Simulation summary

Calculations on a C atom (in C2H6N; bonded to 3 H and N; one of 2 alike) of the adsorbed product of the step SiMe3(NMe2) → SiMe3* + NMe2* on W(110) with one threefold-site O atom per two top-layer W atoms (2×1 periodicity) (at a coverage of 0.88/nm²) with PBEsol ΔSCF on r²SCAN+rVV10 geometries (remark: not checked against measurements; the product may have lower forms) yield a core-level C 1s binding-energy shift (relative to C bonded to 3 H and N in gaseous SiMe3(NMe2), after adding the adsorbate-free surface's work function) of -0.83 eV.

Calculations on a C atom (bonded to 1 P at 1.80 Å and 3 Si at 1.90 to 1.94 Å; bonded to the added P; 1.3 Å into the 4H-SiC from the interface at the Si face (0001) of 4H-SiC) at a C dangling bond (backed by three C, a C on a Si site of the top layer) with P in place of the C (charge +1; spin moment 1 μB; 0.8 Å into the 4H-SiC from the interface at the Si face (0001) of 4H-SiC) in a stack of model 4 of SiO₂ on polar 4H-SiC surfaces with HSE06 ΔSCF (remark: atoms' shifts narrowly missed their lab check; one small model of the interface; the mean of any spin-split line) yield a C 1s chemical shift relative to the same atom in the absence of the defect of 0.73 eV.

Calculations on a C atom (bonded to 2 H, N and C; one of 3 alike) of intact adsorbed NEt3 on adsorbate-free Co(0001) (at a coverage of 1.19/nm²) with RPBE ΔSCF on r²SCAN+rVV10 geometries (remark: not checked against measurements; the hole is probably overscreened in this small cell) yield a core-level C 1s binding-energy shift (relative to C bonded to 2 H, N and C in gaseous NEt3, after adding the adsorbate-free surface's work function) of -0.30 eV.

With HSE06 ΔSCF on r²SCAN+rVV10 geometries, we obtain for a C atom (in C2H4; bonded to 2 H and C, and to Si of the surface; one of 2 alike) of reacted C2H4 (inserted into a surface Si-Si bond) on silicon (100) surface (2×1) whose dimers each carry one hydrogen atom and one NH₂ group, with all the groups on the same side of the row (at a coverage of 0.85/nm²) (remark: not checked against measurements; other products may be lower) a C 1s XPS chemical shift referenced to the C atom bonded to C and 2 H in the free C₂H₄ molecule of -2.45 eV.